Relaxed structures from a DFT study of Sn on Ga's site at the As core of the 30° Shockley partial in GaAs (F-43m)

They can include metastable forms and reference structures, such as a clean host or a free molecule. Learned potentials proposed many of the starting structures, and made any amorphous part.

The defect in the dipole's cell (As288Ga287Sn, charge -1), relaxed in r2SCAN:
576
Lattice="21.4436 -19.6645 0.9696 20.3312 19.6645 -0.8532 0 0 16.0337" pbc="T T T"
As 12.501 9.41 -0.362
Ga 28.732 10.242 -0.294
As 17.2 6.134 -0.187
As 24.159 6.128 -0.155
Ga 19.519 6.943 -0.154
Ga 26.464 6.946 -0.209
As 19.495 9.398 -0.166
As 26.435 9.399 -0.214
Ga 14.834 10.218 -0.235
Ga 21.811 10.213 -0.161
As 14.859 12.679 -0.206
Ga 24.127 13.491 -0.159
Ga 17.257 3.679 -0.122
Ga 24.223 3.675 -0.101
As 21.815 12.668 -0.124
Ga 17.19 13.49 -0.132
As 24.146 15.944 -0.083
Ga 15.123 0.409 0.027
Ga 22.032 0.402 0.042
As 17.25 15.944 -0.045
Ga 19.58 16.779 -0.016
As 12.846 -0.416 0.109
Ga 12.995 -2.855 0.246
Ga 26.866 -2.857 0.234
As 10.735 -3.784 0.306
Ga 10.713 -6.22 0.424
As 31.645 -3.585 0.393
Ga 31.627 -6.068 0.493
As 8.395 -6.984 0.582
Ga 6.106 -2.853 0.687
Ga 34.001 -2.806 0.86
As 6.255 -0.405 0.897
Ga 3.986 0.423 0.939
As 41.207 -0.423 1.114
Ga 38.925 0.414 1.168
As 4.238 2.877 1.206
As 34.162 -0.364 1.279
Ga 6.606 3.664 1.284
As 6.651 6.132 1.378
Ga 34.493 3.748 1.504
As 34.534 6.19 1.532
Ga 8.994 6.923 1.555
Ga 11.333 10.254 1.616
As 9.438 -0.409 1.741
As 11.429 2.813 1.698
As 32.193 2.998 1.672
As 13.695 6.134 1.721
Ga 29.914 7.005 1.667
As 29.896 9.447 1.687
Ga 13.738 3.674 1.798
Ga 27.684 3.684 1.846
As 27.628 6.141 1.786
Ga 16.02 6.947 1.803
Ga 22.995 6.937 1.85
As 16.007 9.405 1.783
As 22.963 9.389 1.841
Ga 18.331 10.217 1.836
Ga 25.272 10.201 1.802
As 25.258 12.651 1.835
As 18.434 2.858 1.905
As 25.388 2.859 1.906
Ga 20.746 3.67 1.916
As 20.683 6.123 1.859
As 18.347 12.673 1.873
Ga 20.667 13.494 1.891
As 23.227 -0.419 2.043
As 30.045 -0.407 1.95
Ga 25.525 0.406 2.005
As 20.718 15.949 1.977
Ga 23.035 16.79 1.955
As 16.251 -0.409 2.078
Ga 11.666 0.38 2.115
Ga 18.556 0.408 2.05
As 18.732 -16.787 2.209
Ga 21.047 -15.958 2.179
As 21.052 -3.685 2.183
Ga 16.401 -2.858 2.199
Ga 23.363 -2.87 2.188
As 21.114 -13.502 2.253
Ga 16.506 -12.667 2.308
Ga 23.436 -12.685 2.266
As 16.511 -10.217 2.327
As 23.458 -10.228 2.29
Ga 18.82 -9.404 2.287
Ga 25.784 -9.418 2.335
As 18.798 -6.952 2.265
As 25.775 -6.96 2.305
Ga 14.16 -6.139 2.333
Ga 21.11 -6.137 2.253
As 14.103 -3.687 2.274
As 28.057 -3.679 2.281
Ga 30.376 -2.82 2.318
Ga 11.874 -9.41 2.442
As 11.853 -6.955 2.45
Ga 28.1 -6.136 2.377
Sn 9.538 -2.851 2.441
Ga 32.17 0.658 2.373
As 30.456 -10.261 2.484
As 32.797 -6.933 2.534
Ga 7.236 -6.228 2.618
As 7.129 -3.783 2.695
Ga 35.138 -6.148 2.756
As 35.191 -3.691 2.843
Ga 37.547 -2.889 2.938
Ga 7.518 0.413 2.946
As 2.866 -0.412 2.959
Ga 0.572 0.419 3.029
As 37.784 -0.436 3.152
Ga 35.505 0.366 3.246
As 7.776 2.851 3.319
As 35.62 2.854 3.457
Ga 33.382 7.002 3.548
Ga 10.159 3.587 3.617
As 10.167 6.075 3.601
As 12.499 9.407 3.649
Ga 31.088 3.853 3.685
As 31.055 6.268 3.674
Ga 12.495 6.931 3.699
Ga 28.742 10.222 3.718
As 14.931 2.852 3.843
As 28.846 2.865 3.837
As 17.194 6.126 3.823
Ga 26.469 6.95 3.797
As 19.493 9.394 3.843
As 26.436 9.401 3.796
Ga 14.83 10.222 3.775
As 14.851 12.685 3.805
As 21.922 2.854 3.929
Ga 17.253 3.671 3.891
Ga 24.223 3.672 3.905
As 24.164 6.126 3.851
Ga 19.515 6.939 3.856
Ga 21.81 10.212 3.85
As 21.817 12.668 3.886
Ga 17.184 13.491 3.88
Ga 24.13 13.488 3.863
As 24.156 15.946 3.944
As 19.762 -0.415 4.046
Ga 22.059 0.403 4.032
Ga 28.918 0.383 3.974
As 17.238 15.947 3.974
Ga 19.567 16.78 3.995
As 26.634 -0.421 4.051
Ga 15.067 0.405 4.078
As 22.193 -16.783 4.175
Ga 17.582 -15.964 4.23
Ga 24.528 -15.958 4.185
As 17.58 -3.686 4.198
As 24.54 -3.693 4.215
Ga 19.881 -2.866 4.173
Ga 26.855 -2.866 4.249
As 12.751 -0.426 4.195
As 17.647 -13.505 4.294
As 24.595 -13.501 4.272
Ga 19.959 -12.685 4.264
Ga 26.93 -12.692 4.339
As 19.975 -10.228 4.287
Ga 15.355 -9.406 4.338
Ga 22.292 -9.412 4.289
As 15.332 -6.958 4.32
As 22.276 -6.957 4.266
Ga 17.637 -6.137 4.266
Ga 24.596 -6.147 4.293
Ga 12.986 -2.862 4.299
As 13.05 -10.224 4.415
As 26.959 -10.228 4.355
As 29.303 -6.935 4.408
As 31.661 -3.583 4.397
Ga 29.293 -9.41 4.461
Ga 10.687 -6.182 4.484
Ga 31.632 -6.067 4.499
As 8.389 -6.995 4.611
As 10.703 -3.71 4.607
Ga 6.128 -2.88 4.782
Ga 34.039 -2.844 4.852
As 6.348 -0.427 4.925
Ga 32.253 0.654 4.856
Ga 4.049 0.425 4.972
As 41.165 -0.42 5.126
Ga 38.874 0.415 5.2
As 4.244 2.882 5.22
As 34.372 -0.43 5.273
Ga 6.595 3.694 5.304
As 6.647 6.151 5.39
Ga 34.514 3.754 5.476
As 34.541 6.194 5.528
As 32.23 2.979 5.634
Ga 8.993 6.93 5.567
Ga 11.332 10.256 5.625
As 11.383 2.781 5.718
As 13.68 6.11 5.733
Ga 29.909 7.007 5.707
As 29.897 9.443 5.713
Ga 13.721 3.643 5.813
Ga 27.675 3.685 5.824
As 27.623 6.141 5.796
Ga 16.01 6.933 5.812
As 16 9.394 5.789
As 22.965 9.389 5.849
Ga 18.327 10.208 5.844
Ga 25.274 10.201 5.814
As 30.244 -0.349 5.945
As 18.446 2.858 5.911
As 25.381 2.857 5.915
Ga 20.755 3.672 5.923
As 20.688 6.125 5.866
Ga 22.999 6.937 5.855
As 18.344 12.664 5.879
As 25.261 12.65 5.853
Ga 20.663 13.488 5.899
As 16.319 -0.421 6.049
Ga 18.606 0.409 6.034
Ga 25.489 0.403 6.039
As 20.709 15.944 5.982
Ga 23.021 16.785 5.971
As 23.202 -0.423 6.061
As 18.721 -16.785 6.221
Ga 21.041 -15.958 6.19
As 21.05 -3.687 6.191
Ga 16.433 -2.871 6.202
Ga 23.359 -2.873 6.196
As 21.11 -13.501 6.262
Ga 16.511 -12.666 6.311
Ga 23.433 -12.681 6.275
As 16.513 -10.217 6.333
As 23.459 -10.224 6.299
Ga 18.821 -9.405 6.294
Ga 25.787 -9.412 6.348
As 18.798 -6.953 6.273
As 25.783 -6.951 6.315
Ga 14.178 -6.164 6.333
Ga 21.109 -6.139 6.261
As 14.146 -3.713 6.279
As 28.08 -3.659 6.286
Ga 30.404 -2.783 6.316
Ga 11.622 0.374 6.263
Ga 11.889 -9.455 6.435
As 11.884 -7.019 6.433
Ga 28.11 -6.122 6.384
As 30.455 -10.257 6.494
As 32.793 -6.932 6.545
Ga 7.232 -6.21 6.644
As 7.223 -3.772 6.739
Ga 9.512 -2.983 6.673
Ga 35.132 -6.146 6.775
As 35.174 -3.687 6.876
As 2.848 -0.414 6.944
Ga 37.524 -2.876 6.956
Ga 0.567 0.422 7.009
Ga 7.342 0.427 7.026
As 37.7 -0.415 7.194
As 9.524 -0.602 7.299
Ga 35.407 0.447 7.328
As 7.758 2.852 7.324
As 35.601 2.906 7.476
Ga 10.155 3.592 7.647
As 10.159 6.077 7.612
Ga 33.383 6.978 7.556
Ga 31.088 3.728 7.672
As 31.076 6.179 7.674
Ga 12.492 6.929 7.709
As 12.497 9.405 7.656
Ga 28.731 10.228 7.73
As 14.955 2.85 7.848
As 28.816 2.885 7.836
As 17.201 6.132 7.831
Ga 26.464 6.94 7.809
As 26.433 9.391 7.807
Ga 14.83 10.214 7.782
As 14.855 12.675 7.81
Ga 29.001 0.441 7.909
As 21.924 2.853 7.939
Ga 17.266 3.68 7.894
Ga 24.226 3.673 7.915
As 24.159 6.125 7.862
Ga 19.52 6.942 7.863
As 19.493 9.396 7.852
Ga 21.809 10.21 7.859
As 21.809 12.664 7.896
Ga 17.185 13.487 7.884
Ga 24.119 13.485 7.873
As 26.702 -0.409 8.029
As 17.241 15.942 7.97
As 24.14 15.937 7.953
Ga 19.568 16.778 8.001
As 12.973 -0.459 8.143
As 19.755 -0.416 8.063
Ga 15.22 0.409 8.055
Ga 22.047 0.401 8.051
As 22.191 -16.781 8.182
Ga 17.581 -15.956 8.245
Ga 24.524 -15.956 8.201
As 17.588 -3.691 8.213
As 24.547 -3.685 8.221
Ga 19.886 -2.867 8.184
As 17.643 -13.499 8.305
As 24.592 -13.499 8.28
Ga 19.956 -12.681 8.274
As 19.975 -10.225 8.296
Ga 15.352 -9.419 8.349
Ga 22.293 -9.409 8.299
As 15.333 -6.969 8.334
As 22.278 -6.953 8.274
Ga 17.637 -6.143 8.277
Ga 24.599 -6.141 8.301
Ga 12.999 -2.917 8.291
Ga 26.865 -2.858 8.25
Ga 26.929 -12.696 8.359
As 13.048 -10.245 8.428
As 26.957 -10.23 8.369
As 29.298 -6.936 8.419
As 31.645 -3.583 8.409
Ga 29.29 -9.411 8.472
Ga 10.738 -6.307 8.474
Ga 31.626 -6.066 8.51
As 10.77 -3.9 8.497
As 8.4 -7.004 8.619
Ga 6.105 -2.887 8.77
Ga 34 -2.805 8.876
As 6.154 -0.425 8.959
Ga 3.911 0.436 9.007
As 41.188 -0.423 9.115
Ga 38.911 0.416 9.175
As 4.225 2.882 9.238
As 34.163 -0.362 9.293
Ga 6.597 3.664 9.334
As 6.645 6.13 9.407
Ga 34.493 3.747 9.521
As 34.533 6.188 9.55
Ga 8.989 6.923 9.583
Ga 11.331 10.253 9.634
As 11.435 2.799 9.71
As 32.192 2.997 9.689
As 13.695 6.126 9.738
Ga 29.913 6.996 9.685
As 29.9 9.433 9.707
Ga 13.75 3.666 9.816
As 27.627 6.135 9.804
Ga 16.02 6.944 9.82
As 16.004 9.401 9.799
Ga 25.278 10.209 9.819
As 9.59 -0.628 9.857
As 18.448 2.86 9.92
As 25.387 2.857 9.924
Ga 20.755 3.675 9.931
Ga 27.683 3.68 9.864
As 20.689 6.127 9.875
Ga 23 6.941 9.866
As 22.969 9.393 9.858
Ga 18.328 10.213 9.853
As 18.339 12.669 9.89
As 25.272 12.658 9.854
Ga 20.657 13.489 9.91
As 30.044 -0.407 9.968
Ga 25.524 0.404 10.023
As 20.698 15.943 9.994
Ga 23.011 16.78 9.979
As 16.335 -0.419 10.087
As 23.226 -0.419 10.062
Ga 11.79 0.38 10.098
Ga 18.614 0.41 10.062
As 18.726 -16.785 10.226
Ga 21.04 -15.955 10.199
As 21.055 -3.685 10.202
Ga 16.434 -2.871 10.211
Ga 23.365 -2.87 10.205
As 21.109 -13.499 10.27
Ga 16.505 -12.669 10.326
Ga 23.432 -12.683 10.286
As 16.511 -10.22 10.347
As 23.455 -10.226 10.308
Ga 18.82 -9.405 10.304
As 18.799 -6.953 10.284
As 25.773 -6.959 10.326
Ga 14.178 -6.167 10.346
Ga 21.11 -6.137 10.27
As 14.15 -3.717 10.292
As 28.055 -3.678 10.299
Ga 30.375 -2.82 10.335
Ga 25.782 -9.417 10.36
Ga 28.098 -6.135 10.395
Ga 9.585 -3.023 10.446
Ga 32.171 0.657 10.391
As 30.453 -10.262 10.503
Ga 11.896 -9.472 10.459
As 11.897 -7.044 10.467
As 32.795 -6.934 10.551
Ga 7.244 -6.183 10.641
As 7.261 -3.744 10.714
Ga 35.135 -6.149 10.772
As 35.187 -3.691 10.859
Ga 7.492 0.358 10.921
Ga 37.541 -2.888 10.955
As 2.777 -0.421 10.983
Ga 0.511 0.424 11.044
As 37.782 -0.435 11.167
Ga 35.503 0.367 11.263
As 7.815 2.799 11.322
As 35.617 2.856 11.477
As 10.171 6.065 11.614
Ga 33.386 6.991 11.576
Ga 10.191 3.573 11.654
Ga 31.087 3.85 11.704
As 31.056 6.265 11.694
Ga 12.496 6.93 11.715
As 12.499 9.406 11.664
Ga 28.741 10.229 11.731
As 17.201 6.132 11.839
Ga 26.469 6.951 11.814
As 26.438 9.401 11.812
Ga 14.829 10.221 11.792
As 14.848 12.684 11.821
As 14.951 2.856 11.857
As 21.923 2.856 11.947
As 28.845 2.864 11.856
Ga 17.264 3.678 11.903
Ga 24.224 3.673 11.922
As 24.165 6.127 11.869
Ga 19.52 6.943 11.872
As 19.496 9.397 11.859
Ga 21.811 10.213 11.866
As 21.816 12.667 11.9
Ga 17.18 13.49 11.898
Ga 24.127 13.492 11.871
As 24.165 15.943 11.945
Ga 28.916 0.382 11.994
As 17.23 15.946 11.991
Ga 19.556 16.779 12.014
As 12.875 -0.433 12.146
As 19.771 -0.413 12.079
As 26.632 -0.42 12.071
Ga 15.146 0.407 12.056
Ga 22.064 0.404 12.057
As 22.181 -16.781 12.195
Ga 17.578 -15.962 12.249
Ga 24.518 -15.954 12.217
As 17.591 -3.687 12.223
As 24.538 -3.691 12.235
Ga 19.889 -2.865 12.195
As 17.644 -13.503 12.315
As 24.589 -13.498 12.292
Ga 19.955 -12.682 12.283
As 19.972 -10.226 12.307
Ga 22.289 -9.41 12.309
As 15.337 -6.961 12.348
As 22.273 -6.955 12.286
Ga 17.64 -6.138 12.289
Ga 24.593 -6.145 12.313
Ga 12.97 -2.886 12.272
Ga 26.854 -2.865 12.268
Ga 26.93 -12.703 12.372
As 26.958 -10.235 12.377
Ga 15.357 -9.409 12.362
As 29.302 -6.936 12.426
As 31.66 -3.583 12.415
As 13.057 -10.24 12.451
Ga 29.291 -9.412 12.481
Ga 10.72 -6.212 12.454
Ga 31.631 -6.067 12.517
As 10.712 -3.782 12.451
As 8.405 -6.994 12.616
Ga 6.136 -2.864 12.748
Ga 34.039 -2.844 12.871
As 6.255 -0.415 12.913
Ga 32.255 0.652 12.875
Ga 3.988 0.417 12.962
As 41.144 -0.421 13.154
Ga 38.86 0.415 13.224
As 4.243 2.87 13.234
As 34.375 -0.431 13.293
Ga 6.623 3.627 13.328
As 6.658 6.106 13.405
Ga 34.513 3.754 13.501
As 34.541 6.194 13.559
Ga 8.996 6.916 13.582
Ga 11.331 10.253 13.641
As 9.441 -0.555 13.695
As 11.429 2.787 13.726
As 32.23 2.978 13.653
As 13.693 6.125 13.746
Ga 29.908 7.011 13.724
As 29.897 9.448 13.727
Ga 13.735 3.663 13.824
Ga 27.675 3.687 13.842
As 27.623 6.143 13.813
Ga 16.018 6.944 13.826
As 16.005 9.402 13.805
Ga 25.278 10.212 13.826
As 18.445 2.862 13.93
As 25.38 2.858 13.933
Ga 20.754 3.674 13.941
As 20.689 6.128 13.883
Ga 23 6.941 13.872
As 22.97 9.394 13.865
Ga 18.33 10.212 13.86
As 18.346 12.667 13.895
As 25.273 12.662 13.858
Ga 20.664 13.49 13.913
As 30.245 -0.35 13.963
As 20.71 15.944 13.993
Ga 23.023 16.784 13.966
As 16.305 -0.412 14.081
As 23.199 -0.421 14.089
Ga 11.618 0.338 14.116
Ga 18.594 0.411 14.063
Ga 25.487 0.404 14.061
As 18.715 -16.786 14.239
Ga 21.034 -15.956 14.21
As 21.047 -3.685 14.217
Ga 16.423 -2.862 14.213
Ga 23.357 -2.871 14.218
As 21.107 -13.499 14.28
Ga 16.51 -12.664 14.334
Ga 23.43 -12.68 14.295
As 23.458 -10.222 14.316
Ga 18.819 -9.402 14.316
As 25.782 -6.951 14.332
As 18.795 -6.95 14.298
Ga 21.106 -6.137 14.283
As 14.134 -3.696 14.28
As 28.08 -3.66 14.304
Ga 30.404 -2.783 14.334
As 16.511 -10.214 14.359
Ga 25.786 -9.411 14.365
As 11.878 -7.004 14.448
Ga 14.17 -6.146 14.352
Ga 28.11 -6.122 14.401
Ga 9.524 -2.848 14.409
As 30.456 -10.267 14.509
Ga 11.887 -9.441 14.46
As 32.792 -6.934 14.562
Ga 7.241 -6.171 14.634
As 7.258 -3.736 14.713
Ga 35.131 -6.147 14.793
As 35.174 -3.688 14.895
Ga 37.525 -2.877 14.976
As 2.834 -0.418 14.957
Ga 7.585 0.34 14.976
Ga 0.561 0.422 15.032
As 37.701 -0.417 15.223
Ga 35.409 0.445 15.352
As 7.808 2.803 15.35
As 35.602 2.902 15.496
Ga 10.175 3.587 15.647
As 10.173 6.075 15.623
Ga 33.379 6.995 15.583
Ga 31.089 3.732 15.689
As 31.075 6.185 15.691
Ga 12.497 6.935 15.721
Ga 29.003 0.443 15.926
As 14.944 2.858 15.864
As 28.817 2.888 15.853
As 26.704 -0.408 16.046
As 21.92 2.855 15.959
As 19.734 -0.413 16.095
As 22.193 -16.782 16.195
Ga 24.529 -15.957 16.209
As 17.567 -3.681 16.235
As 24.548 -3.685 16.239
Ga 19.871 -2.864 16.206
Ga 17.581 -15.958 16.264
As 17.645 -13.5 16.325
As 24.595 -13.5 16.294
Ga 19.957 -12.682 16.293
As 19.977 -10.225 16.315
Ga 22.293 -9.409 16.317
As 22.279 -6.953 16.292
Ga 17.627 -6.133 16.299
Ga 24.6 -6.14 16.318
Ga 26.936 -12.706 16.363
As 26.96 -10.237 16.379
Ga 15.346 -9.405 16.371
As 15.32 -6.953 16.357
As 29.3 -6.939 16.434
As 13.039 -10.221 16.46
Ga 29.292 -9.415 16.485
